Calculated properties

| Crystal | Symmetry | Case | measured | Theory | Remark | Valence band maximum below the vacuum level [eV] |
|---|---|---|---|---|---|---|
| ordered Zr0.5Ti0.5O2 | P21 | (100)-oriented surface, t_film = 4.8 Å | - | LDA | - | 7.6 |
| In3P2Sb | P3m1 | (11-20) surface, 4.4 Å film | - | HSE06 | - | 5.6 |
| rock-salt NaCl | Fm-3m | (110)-oriented surface, t_film = 14.1 Å | NaCl (Fm-3m): ionisation energy 8.54 eV (photoelectric threshold) | PBE | - | 6.3 |
| Mg3ZnO4 | P4/mmm | (110) surface, 10.6 Å film | - | PBEsol | - | 4.8 |
| ordered Mg0.25Zn0.75S0.75Se0.25 | Cm | (010)-oriented surface, t_film = 5.8 Å | - | PBE+D3 | - | 6.1 |
| BN | P-6m2 | freestanding sheet, number of layers: 2 | - | LDA | doubtful | 6.1 |
| ordered Cd0.5Zn0.5Te | Pmn21 | (100)-oriented surface, t_film = 4.5 Å | - | PBE | - | 5.6 |
| periclase (MgO) | - | (110)-oriented surface, t_film = 7.4 Å | MgO (Fm-3m): ionisation energy 6.7 eV (MIES) | rev-vdW-DF2 | - | 4.8 |
| ordered Cd0.5Hg0.5S0.5Se0.5 | R3m | (11-20)-oriented surface, t_film = 8.6 Å | - | LDA | - | 5.9 |
| rock-salt CaSe | - | (110)-oriented surface, t_film = 10.4 Å | - | PBE0@PBE | - | 5.3 |
| ZnWO4 | C2/c | freestanding sheet, layer number N = 1 | - | HSE06@PBE | - | 9.0 |
| ordered In0.5Ga0.5As | P3m1 | (11-20)-oriented surface, t_film = 4.1 Å | - | PBEsol | - | 5.4 |
| NaCl-type NaI | - | (001)-oriented surface, t_film = 12.8 Å | NaI (Fm-3m): ionisation energy 7.26 eV (photoelectric threshold) | TPSS | - | 6.0 |
| MoSSe | P-3m1 | freestanding sheet, number of layers: 4 | - | PBE+D3(BJ) | - | 4.5 |
| ZnGeCl6 | C2 | freestanding sheet, layer number N = 1 | - | r2SCAN+D3(BJ) | - | 8.0 |
| SnSi2 | I41/amd | (101) surface, 8.0 Å film, hydrogen-capped | - | PBE0 | - | 5.2 |